Simulation summary

gas-phase reaction [La(NH2)3]2 → 2 La(NH2)3; a collision-limit estimate on CCSD(T)//PBE0-D3(BJ) (remark: not checked against measurements); upper-limit estimate of log10(k∞ / s⁻¹) at T = 200 °C: -8.4; upper-limit estimate of log10(k∞ / s⁻¹) at T = 300 °C: -3.6; upper-limit estimate of log10(k∞ / s⁻¹) at T = 400 °C: -0.2
wurtzite-type Ga0.75Sc0.25N with lanthanum substituted on 4.17% of the cation sites, fully relaxed, single Ga34Sc12La2N48 SQS; LDA (remark: the same calculation in r2SCAN+rVV10 missed its lab check); ε∞,⊥: 6.31; out-of-plane optical dielectric constant (parallel to c): 6.42
diamond cubic Si [Fd-3m], B on Si's site next to Sb on Si's site, charge 0, C3v symmetry, local vibrational mode: the 2nd highest of 2; r²SCAN (remark: less sure, as it changed much in a smaller cell); ω_harm: 539 cm^-1; mode wavenumber in the harmonic approximation (defect B as B-10 rather than B-11): 559 cm^-1
gaseous PdO, name: palladium monoxide; ωB97M-V without VV10//ωB97X-D3(BJ) (remark: not checked against measurements); electronic contribution to the mean static polarizability: 5.06 Å3
low-density amorphous InGaZnO4 (mass density 4.75 g/cm³) containing an O_i defect, at a site where it rests at charge 0 as a peroxide ion, with O bonded to Ga at 1.86 Å, and O bonded to Zn at 1.97 Å, In at 2.14 Å, Fermi level at the conduction band minimum, against ½O2; r²SCAN (remark: a learned potential made the glass; not checked against measurements, and a related check on crystals missed; a single hole may be bound too weakly; one site in one model); ΔEf (charge -1): 0.02 eV
beta-trisilicon tetranitride [P63/m], interstitial titanium atom (Ti_i), total spin moment of 2 μB in the +2 charge state and 3 μB in the +1 charge state; DD-r2SCAN (remark: such values missed their lab check); spectral width of the emission at T = 0 K (e⁻ capture, initial q = +2): 0.53 eV; FWHM at 0 K of the luminescence from hole capture by a centre of charge +1: 0.55 eV
C dangling bond (backed by three Si) with added NH2 near the interface of SiO2 on the polar faces of 4H-SiC, 4H-SiC(000-1) C-face/SiO2, interface no. 2, 0.9 Å on the semiconductor side; HSE06 (remark: one site in one model; a lower structure may be missing; this method missed its lab check); thermodynamic charge-state transition energy (+1/0) measured from the valence band top of 4H-SiC: 0.62 eV
WO2Cl2 + CO → WOCl2 + CO2 (O transfer, gas phase); transition-state theory with Eckart tunneling on CCSD(T)//ωB97X-D3(BJ) (remark: the same calculation in ωB97M-V missed its lab check on rates; needs a change of spin, so may be far slower; strong spin-orbit coupling is left out; its basis overbinds saddles with such heavy atoms, so the barrier is probably too low); log10(k∞/cm³ molecule⁻¹ s⁻¹) at 100 °C on the singlet surface: -31.4; log10(k∞/cm³ molecule⁻¹ s⁻¹) at 200 °C on the singlet surface: -27.3; log10(k∞/cm³ molecule⁻¹ s⁻¹) at 300 °C on the singlet surface: -24.8; log10(k∞/cm³ molecule⁻¹ s⁻¹) at 400 °C on the singlet surface: -23.1
gas-phase reaction Ru(cod)(CO)3 → Ru(cod)(CO)2 + CO, cod: 1,5-cyclooctadiene; ωB97M(2)//PBE0-D3(BJ) (remark: this method missed its lab check); BDE at 298 K: 143.8 kJ/mol
fluorine-on-oxygen substitutional defect in amorphous indium-gallium-zinc oxide (In:Ga:Zn molar ratio of 1:3:6), O site with d(O–Ga) = 1.83 Å and d(O–Zn) = 1.94, 1.94, 2.40 Å in the defect-free cell, εF at CBM, μ = ½E(F2) and ½E(O2); r²SCAN (remark: a learned potential made the glass; not checked against measurements; one site in one model); ΔEf (charge +1): -0.76 eV
a-Al2O3 (7.2 OH/nm²), reaction C3H9Si* + H2 → C3H10Si + H* at a full inhibitor layer of hexamethyldisilazane (bound by SiMe3(NHSiMe3) + H* → SiC3H9* + SiC3H11N; 2.7 per nm²), 1.11 nm² slab cell, gas phase at 10 Pa; transition-state theory on r2SCAN+rVV10 (remark: this method missed its lab check on layers' densities and losses; one patch of a glass that a learned potential made; the slab has a lower form; with estimated vibrations); log10 of the net turnover frequency in s⁻¹ at 150 °C, neglecting competing reactions: -24.5; log10 of the net turnover frequency in s⁻¹ at 250 °C, neglecting competing reactions: -19.4; log10 of the net turnover frequency in s⁻¹ at 350 °C, neglecting competing reactions: -15.9; log10 of the net turnover frequency in s⁻¹ at 450 °C, neglecting competing reactions: -13.3
3C-carborundum [F-43m], cadmium dopant on a carbon site (Cd_C), under the most favourable growth conditions for the dopant, Δμ_Cd = 0 eV and Δμ_C = -0.59 eV relative to the elemental phases; r2SCAN with HSE06 band edges (remark: a lower state may be missing; not converged with the cell's size; not checked against measurements); formation energy at the VBM for charge state +2: 5.77 eV; formation energy at the VBM for charge state +1: 7.17 eV
an isolated pair of neutral Ru and La atoms, lowest electronic state found, the interaction energy over the bare nuclei's repulsion; scalar-relativistic r2SCAN (remark: not checked against measurements); φ(r = 0.8 Å): 0.0145; φ(r = 0.9 Å): 0.0102; φ(r = 1 Å): 0.00697
w-aluminium nitride, phosphorus dopant on an aluminum site (P_Al), charge state 0, defect concentration 1×10²⁰ cm⁻³, orientational average; HSE06 (partly with r2SCAN force constants) + T-matrix and Boltzmann transport (remark: the same calculation in r2SCAN missed its lab check); lattice thermal conductivity at 300 K with defect scattering from the mass difference only: 334 W m⁻¹ K⁻¹; κL (300 K, defect IFC perturbation only): 140 W m⁻¹ K⁻¹
one Cs atom on free-standing monolayer 1H-TaS2 with two S vacancies, one in each face and as close as they can be; rev-vdW-DF2 (remark: not checked against measurements); ΔE‡ for passage through the sheet, relative to the landing site: 5.18 eV
neutral N atom interacting with a neutral Cr atom in vacuum, lowest-energy electronic solution found, vs. two non-interacting atoms; scalar-relativistic Hartree-Fock (remark: not checked against measurements); interaction energy at a separation of 0.35 Å: 1005.6 eV; interaction energy at a separation of 0.4 Å: 726.7 eV; interaction energy at a separation of 0.45 Å: 534.0 eV; interaction energy at a separation of 0.5 Å: 391.6 eV; interaction energy at a separation of 0.6 Å: 210.0 eV; interaction energy at a separation of 0.7 Å: 112.9 eV